Relaxed structures from a DFT study of AlH3(N(CH3)3) adsorbed on Rh(111) precovered with 1.3 hfac per nm²

They can include metastable forms and reference structures, such as a clean host or a free molecule. Learned potentials proposed many of the starting structures, and made any amorphous part.

A slab (AlC13F12H14NO4Rh100), relaxed in rev-vdW-DF2 with the first 50 atoms held:
145
Lattice="13.4753 0 0 -6.7377 11.67 0 0 0 25" pbc="T T F"
Rh 0 1.556 6
Rh 2.695 1.556 6
Rh 5.39 1.556 6
Rh 8.085 1.556 6
Rh 10.78 1.556 6
Rh -1.347 3.89 6
Rh 1.348 3.89 6
Rh 4.043 3.89 6
Rh 6.738 3.89 6
Rh 9.433 3.89 6
Rh -2.695 6.224 6
Rh 0 6.224 6
Rh 2.695 6.224 6
Rh 5.39 6.224 6
Rh 8.085 6.224 6
Rh -4.043 8.558 6
Rh -1.347 8.558 6
Rh 1.348 8.558 6
Rh 4.043 8.558 6
Rh 6.738 8.558 6
Rh -5.39 10.892 6
Rh -2.695 10.892 6
Rh 0 10.892 6
Rh 2.695 10.892 6
Rh 5.39 10.892 6
Rh 1.348 0.778 8.2
Rh 4.043 0.778 8.2
Rh 6.738 0.778 8.2
Rh 9.433 0.778 8.2
Rh 12.128 0.778 8.2
Rh 0 3.112 8.2
Rh 2.695 3.112 8.2
Rh 5.39 3.112 8.2
Rh 8.085 3.112 8.2
Rh 10.78 3.112 8.2
Rh -1.347 5.446 8.2
Rh 1.348 5.446 8.2
Rh 4.043 5.446 8.2
Rh 6.738 5.446 8.2
Rh 9.433 5.446 8.2
Rh -2.695 7.78 8.2
Rh 0 7.78 8.2
Rh 2.695 7.78 8.2
Rh 5.39 7.78 8.2
Rh 8.085 7.78 8.2
Rh -4.043 10.114 8.2
Rh -1.347 10.114 8.2
Rh 1.348 10.114 8.2
Rh 4.043 10.114 8.2
Rh 6.738 10.114 8.2
Rh 4.043 2.335 10.35
Rh 6.739 7.019 10.349
Rh -0.001 0.001 10.414
Rh -1.346 2.338 10.362
Rh 1.345 2.337 10.362
Rh 6.739 2.318 10.354
Rh 9.435 2.336 10.352
Rh -2.692 4.704 10.404
Rh -0.001 4.658 10.371
Rh 2.691 4.704 10.406
Rh 5.388 4.669 10.352
Rh 8.088 4.67 10.353
Rh -4.043 7.01 10.356
Rh -1.347 6.997 10.352
Rh 1.349 6.997 10.354
Rh 4.043 7.01 10.354
Rh -2.695 9.342 10.365
Rh 0 9.318 10.425
Rh 2.695 9.34 10.363
Rh -5.389 9.365 10.373
Rh 5.39 9.364 10.375
Rh 1.363 11.649 10.394
Rh -4.035 11.668 10.371
Rh -1.362 11.652 10.397
Rh 4.038 11.668 10.373
Rh -0.002 1.554 12.512
Rh 2.727 1.561 12.502
Rh 5.407 1.564 12.529
Rh 8.07 1.563 12.528
Rh 10.748 1.558 12.506
Rh 4.083 3.899 12.521
Rh 6.736 3.871 12.523
Rh 9.391 3.896 12.526
Rh 5.415 6.206 12.512
Rh 8.057 6.202 12.514
Rh -1.324 8.532 12.546
Rh 6.738 8.538 12.517
Rh 0.001 10.896 12.533
Rh -1.437 3.83 12.616
Rh 1.431 3.835 12.614
Rh -0.002 6.24 12.556
Rh -2.718 6.255 12.59
Rh 2.72 6.252 12.593
Rh -4.098 8.534 12.563
Rh 1.32 8.532 12.552
Rh 4.092 8.538 12.56
Rh -5.383 10.892 12.588
Rh 5.383 10.891 12.59
Rh -2.691 10.883 12.768
Rh 2.69 10.882 12.77
H -1.716 3.746 14.226
H 1.696 3.741 14.227
H -0.004 6.448 14.193
O -2.248 7.637 14.284
O 2.246 7.635 14.282
Al -0.005 4.612 14.363
C -3.326 8.502 14.483
C 3.324 8.5 14.483
O -4.975 11.109 14.579
O 4.975 11.104 14.584
C -2.833 9.905 14.676
C 2.833 9.903 14.679
C -3.667 11.072 14.772
C 3.668 11.068 14.778
H -1.858 9.968 15.175
H 1.857 9.966 15.178
F 3.021 1.716 15.433
F 10.457 1.711 15.441
F 4.509 6.638 15.438
F 8.964 6.644 15.444
C 4.191 7.948 15.62
C -4.192 7.953 15.623
C 3.554 0.499 15.73
C 9.922 0.495 15.736
F 4.898 0.64 15.765
F 8.578 0.638 15.768
F 5.329 8.628 15.812
F 8.147 8.635 15.815
N -0.004 4.624 16.33
H -1.25 6.354 16.377
H 1.225 6.367 16.376
H -0.889 2.693 16.487
H 0.902 2.703 16.487
H -2.122 4.797 16.46
H 2.114 4.818 16.451
C 0.004 3.222 16.846
C -1.23 5.34 16.799
C 1.217 5.351 16.795
F -3.484 8.008 16.802
F 3.485 8.001 16.8
F 3.148 0.202 16.996
F 10.325 0.197 17.001
H 0.003 3.238 17.947
H -1.225 5.392 17.898
H 1.217 5.4 17.895

A slab (AlC13F12H14NO4Rh100), relaxed in rev-vdW-DF2 with the first 50 atoms held:
145
Lattice="13.4753 0 0 -6.7377 11.67 0 0 0 25" pbc="T T F"
Rh 0 1.556 6
Rh 2.695 1.556 6
Rh 5.39 1.556 6
Rh 8.085 1.556 6
Rh 10.78 1.556 6
Rh -1.347 3.89 6
Rh 1.348 3.89 6
Rh 4.043 3.89 6
Rh 6.738 3.89 6
Rh 9.433 3.89 6
Rh -2.695 6.224 6
Rh 0 6.224 6
Rh 2.695 6.224 6
Rh 5.39 6.224 6
Rh 8.085 6.224 6
Rh -4.043 8.558 6
Rh -1.347 8.558 6
Rh 1.348 8.558 6
Rh 4.043 8.558 6
Rh 6.738 8.558 6
Rh -5.39 10.892 6
Rh -2.695 10.892 6
Rh 0 10.892 6
Rh 2.695 10.892 6
Rh 5.39 10.892 6
Rh 1.348 0.778 8.2
Rh 4.043 0.778 8.2
Rh 6.738 0.778 8.2
Rh 9.433 0.778 8.2
Rh 12.128 0.778 8.2
Rh 0 3.112 8.2
Rh 2.695 3.112 8.2
Rh 5.39 3.112 8.2
Rh 8.085 3.112 8.2
Rh 10.78 3.112 8.2
Rh -1.347 5.446 8.2
Rh 1.348 5.446 8.2
Rh 4.043 5.446 8.2
Rh 6.738 5.446 8.2
Rh 9.433 5.446 8.2
Rh -2.695 7.78 8.2
Rh 0 7.78 8.2
Rh 2.695 7.78 8.2
Rh 5.39 7.78 8.2
Rh 8.085 7.78 8.2
Rh -4.043 10.114 8.2
Rh -1.347 10.114 8.2
Rh 1.348 10.114 8.2
Rh 4.043 10.114 8.2
Rh 6.738 10.114 8.2
Rh 9.433 2.333 10.343
Rh -5.388 9.333 10.342
Rh 4.038 11.664 10.348
Rh -0.003 0.012 10.353
Rh 2.706 0.007 10.35
Rh 1.337 2.344 10.364
Rh 4.054 2.335 10.354
Rh 6.752 2.334 10.412
Rh 12.104 2.327 10.4
Rh -2.692 4.672 10.353
Rh -0.003 4.668 10.381
Rh 2.685 4.676 10.367
Rh 5.389 4.671 10.371
Rh 8.068 4.662 10.37
Rh -4.04 6.996 10.354
Rh -1.338 7.002 10.368
Rh 1.347 7.012 10.403
Rh 4.054 6.98 10.396
Rh 6.733 6.994 10.361
Rh -2.715 9.321 10.398
Rh 0 9.338 10.374
Rh 2.685 9.319 10.377
Rh 5.401 9.318 10.383
Rh -1.32 11.651 10.39
Rh 1.347 11.663 10.363
Rh -0.01 1.538 12.523
Rh 2.706 1.543 12.519
Rh 5.385 1.55 12.52
Rh 8.092 1.624 12.544
Rh 4.037 3.881 12.512
Rh 9.419 3.94 12.501
Rh -2.698 6.242 12.506
Rh 2.716 6.23 12.528
Rh -1.397 8.574 12.519
Rh 4.059 8.572 12.521
Rh 6.737 8.645 12.544
Rh -5.377 10.948 12.509
Rh -2.701 10.914 12.528
Rh 5.405 10.907 12.51
Rh 10.751 1.544 12.598
Rh 1.411 3.849 12.625
Rh -1.431 3.856 12.611
Rh 6.729 3.905 12.583
Rh 8.113 6.227 12.551
Rh -0.003 6.302 12.629
Rh -4.076 8.587 12.6
Rh 1.361 8.572 12.6
Rh 2.736 10.878 12.555
Rh 5.4 6.241 12.773
Rh 0.018 10.906 12.779
H -1.737 3.71 14.202
H 1.623 3.721 14.247
O 9.367 1.31 14.26
H -0.053 6.506 14.268
O 7.985 8.319 14.253
Al -0.035 4.641 14.382
C 7.781 6.95 14.46
C 2.426 11.611 14.47
O 6.446 4.201 14.586
O 1.083 8.885 14.609
C 6.328 6.657 14.665
C 0.969 11.33 14.674
C 5.781 5.331 14.769
C 0.411 10.012 14.784
H 7.155 0.473 15.163
H 5.771 7.458 15.168
F -3.511 6.944 15.439
F -1.527 8.756 15.43
F 4.622 11.621 15.45
F 3.904 4.035 15.516
C 8.698 6.478 15.593
C 3.358 11.138 15.598
F 8.776 5.134 15.713
C 4.615 5.17 15.744
F 3.744 6.212 15.727
C -0.774 9.841 15.739
F 3.45 9.799 15.709
F -1.595 10.913 15.792
H -0.956 2.497 16.235
H -2.287 4.545 16.338
H 0.829 2.583 16.356
N -0.159 4.47 16.352
H -1.477 6.126 16.555
C -0.114 3.02 16.71
H 1.918 4.716 16.701
H 0.979 6.241 16.675
C -1.447 5.062 16.818
F 8.257 6.954 16.794
F 2.91 11.608 16.802
F 5.088 5.078 17.017
C 0.977 5.19 16.997
F -0.303 9.633 17.003
H -0.184 2.912 17.803
H -1.522 4.951 17.911
H 0.867 5.141 18.091

A slab (AlC13F12H14NO4Rh100), relaxed in rev-vdW-DF2 with the first 50 atoms held:
145
Lattice="13.4753 0 0 -6.7377 11.67 0 0 0 27.5" pbc="T T F"
Rh 0 1.556 6
Rh 2.695 1.556 6
Rh 5.39 1.556 6
Rh 8.085 1.556 6
Rh 10.78 1.556 6
Rh -1.347 3.89 6
Rh 1.348 3.89 6
Rh 4.043 3.89 6
Rh 6.738 3.89 6
Rh 9.433 3.89 6
Rh -2.695 6.224 6
Rh 0 6.224 6
Rh 2.695 6.224 6
Rh 5.39 6.224 6
Rh 8.085 6.224 6
Rh -4.043 8.558 6
Rh -1.347 8.558 6
Rh 1.348 8.558 6
Rh 4.043 8.558 6
Rh 6.738 8.558 6
Rh -5.39 10.892 6
Rh -2.695 10.892 6
Rh 0 10.892 6
Rh 2.695 10.892 6
Rh 5.39 10.892 6
Rh 1.348 0.778 8.2
Rh 4.043 0.778 8.2
Rh 6.738 0.778 8.2
Rh 9.433 0.778 8.2
Rh 12.128 0.778 8.2
Rh 0 3.112 8.2
Rh 2.695 3.112 8.2
Rh 5.39 3.112 8.2
Rh 8.085 3.112 8.2
Rh 10.78 3.112 8.2
Rh -1.347 5.446 8.2
Rh 1.348 5.446 8.2
Rh 4.043 5.446 8.2
Rh 6.738 5.446 8.2
Rh 9.433 5.446 8.2
Rh -2.695 7.78 8.2
Rh 0 7.78 8.2
Rh 2.695 7.78 8.2
Rh 5.39 7.78 8.2
Rh 8.085 7.78 8.2
Rh -4.043 10.114 8.2
Rh -1.347 10.114 8.2
Rh 1.348 10.114 8.2
Rh 4.043 10.114 8.2
Rh 6.738 10.114 8.2
Rh 1.348 2.33 10.346
Rh 2.696 4.673 10.348
Rh -2.703 9.33 10.348
Rh 5.385 0 10.353
Rh 8.092 0 10.354
Rh -1.333 2.317 10.39
Rh 4.013 2.322 10.395
Rh 6.736 2.337 10.354
Rh 9.441 2.342 10.386
Rh -0.008 4.669 10.352
Rh 5.395 4.673 10.353
Rh 8.087 4.674 10.371
Rh 10.761 4.655 10.369
Rh -1.353 6.996 10.352
Rh 1.344 7.008 10.354
Rh 4.056 7.01 10.358
Rh 6.763 7 10.425
Rh 9.43 6.995 10.364
Rh -0.032 9.322 10.396
Rh 2.695 9.338 10.356
Rh 5.402 9.337 10.378
Rh 8.078 9.309 10.401
Rh -4.049 11.662 10.355
Rh 4.067 11.654 10.393
Rh 6.738 11.658 10.362
Rh 8.073 1.541 12.522
Rh 5.386 1.564 12.523
Rh 10.785 1.554 12.524
Rh -1.34 3.91 12.518
Rh 1.357 3.95 12.51
Rh 4.037 3.911 12.523
Rh 6.705 3.876 12.516
Rh -2.651 6.207 12.549
Rh 0.025 6.233 12.517
Rh 2.701 6.238 12.523
Rh 5.369 6.215 12.528
Rh -4.023 8.628 12.537
Rh 1.334 8.566 12.523
Rh 4.005 8.554 12.519
Rh -5.363 10.899 12.55
Rh -2.664 10.941 12.511
Rh 0.011 10.913 12.527
Rh 2.68 10.898 12.528
Rh 0.004 1.643 12.552
Rh 2.673 1.586 12.598
Rh 9.437 3.879 12.584
Rh -1.365 8.572 12.604
Rh 6.738 8.565 12.578
Rh 8.102 6.213 12.743
Rh 5.395 10.911 12.765
O 1.247 1.304 14.246
O -2.791 8.281 14.249
C -2.999 6.92 14.467
C -5.69 11.609 14.473
O 9.134 4.174 14.568
O 6.428 8.867 14.569
C 9.018 6.623 14.661
C 6.329 11.316 14.677
C 8.465 5.3 14.753
C 5.765 9.997 14.758
H 8.442 7.429 15.134
H 12.509 0.449 15.176
F 6.534 3.997 15.323
F 3.816 8.724 15.338
F -3.451 11.438 15.33
F -0.788 6.882 15.408
F 6.386 6.157 15.645
C -2.059 6.433 15.587
C -4.751 11.151 15.604
F -2.003 5.092 15.687
C 7.241 5.109 15.665
C 4.553 9.817 15.683
F 3.724 10.883 15.701
F -4.836 9.831 15.856
H 3.239 6.052 16.46
F 1.669 0.132 16.748
F -2.484 6.917 16.781
F 7.654 4.943 16.94
F 4.982 9.613 16.952
H 3.648 4.486 17.241
H 1.947 5.04 17.197
C 2.991 5.364 17.288
H 4.873 7.158 17.942
H 2.527 7.937 17.863
N 3.175 6.039 18.594
H 1.243 6.897 18.571
H 5.233 5.569 18.7
C 4.59 6.457 18.744
C 2.285 7.223 18.669
H 2.417 7.71 19.642
H 4.719 6.943 19.719
H 3.748 3.554 19.849
H 1.157 4.44 19.794
Al 2.701 4.742 20.138
H 2.994 5.696 21.401
